Calculated properties

alpha-cristobalite SiO2 (101) surface carrying 4.9 × 10¹⁴ single silanols/cm², band of the antisymmetric C-H stretch of CH3 bonded to Si (4 modes per cell) at the reacting site after the step O-H* + SiMe3(OMe) → O-SiMe2(OMe)* + CH4, A_cell = 1.6 nm²; GGA-PBEsol (remark: not checked against measurements; the product may have lower forms); IR intensity per cell with the field normal to the surface: 3.6 km/mol
NH2/NH-terminated β-Si3N4(0001) (6.0 NH2 nm⁻², 6.0 NH nm⁻²), band of the symmetric N-H stretch of hydrogen-bonded NH2 bonded to Si (one mode per cell) at the reacting site after the step Ru(dmbd)(CO)3 → Ru(dmbd)(CO)2* + CO (dmbd = 2,3-dimethylbutadiene), A_cell = 1.5 nm²; r2SCAN+rVV10 (remark: not checked against measurements; the product may have lower forms); IR intensity per cell with the field normal to the surface: 19 km/mol
clean Ge(100)-p(2×2) with buckled dimers, band of the symmetric N-C stretch of CH3 bonded to N (one mode per cell) at the reacting site after the step SiMe3(NMe2) → SiMe3* + NMe2*, A_cell = 1.3 nm²; GGA-PBEsol (remark: not checked against measurements; the product may have lower forms; rough, from few k-points); per-cell infrared absorption intensity summed over x and y in the surface plane: 150 km/mol
amorphous InGaZnO4 with 6.9 OH per nm², band of the Ga-O stretch of OH bonded to Ga (the higher in wavenumber of 2 such; one mode per cell) at the reacting site after the step O-ZrCl3* + H2O → O-ZrCl2(OH)* + HCl (earlier: ZrCl4 binds at O-H and loses Cl as HCl), 1.2 nm² cell; GGA-PBEsol (remark: not checked against measurements; one small patch, and a learned potential made the glass; other bonds also changed, which the equation doesn't show; the product may have lower forms); IR intensity per cell with the field normal to the surface: 2.6 km/mol
hydroxylated monoclinic HfO2(-111), with 2.3 terminal OH and 2.3 bridging OH per nm², band of the O-H stretch of hydrogen-bonded OH bonded to two Hf (the 3rd highest in wavenumber of 3 such; one mode per cell) at the reacting site after the step O-H* + TiCl4 → O-TiCl3* + HCl, 1.3 nm² cell; rev-vdW-DF2 (remark: not checked against measurements; the product may have lower forms); IR intensity per cell with the field normal to the surface: 25 km/mol
otherwise hydrogen-terminated Si(110) surface, band of the symmetric Si-H stretch of SiH3 bonded to Ge (one mode per cell) at the reacting site after the step Si2H6(g) → SiH3* + SiH3* (at two bonded surface atoms (bare Si and bare Ge)), A_cell = 1.3 nm²; rev-vdW-DF2 (remark: not checked against measurements; the product may have lower forms); IR intensity per cell with the field normal to the surface: 38 km/mol
clean Ru(0001), band of the skeletal bend at N bonded to two C and two Ru (mixed with the skeletal bend at Ru bonded to N and 9 Ru; the 3rd highest in wavenumber of 3 such; one mode per cell) at the reacting site before the step NMe2* → NMe* + CH3* (earlier: NMe2 is adsorbed alone), A_cell = 1.0 nm²; GGA-PBEsol (remark: not checked against measurements); IR intensity per cell with the field normal to the surface: 0.2 km/mol